First-principles data

We ran DFT-PBEsol on CoFe (space group Pm-3m) (under uniaxial tension along [110], all other stress components relaxed) (remark: past the first instability in PBEsol) and found that its shortest Co-Fe distance (among the unstrained crystal's neighbours, at the highest stress) is 2.38 Å, its longest Co-Fe distance (among the unstrained crystal's neighbours, at the highest stress) is 2.78 Å, its shortest Co-Co distance (among the unstrained crystal's neighbours, at the highest stress) is 2.54 Å, its longest Co-Co distance (among the unstrained crystal's neighbours, at the highest stress) is 3.19 Å, its shortest Fe-Fe distance (among the unstrained crystal's neighbours, at the highest stress) is 2.54 Å and its longest Fe-Fe distance (among the unstrained crystal's neighbours, at the highest stress) is 3.19 Å.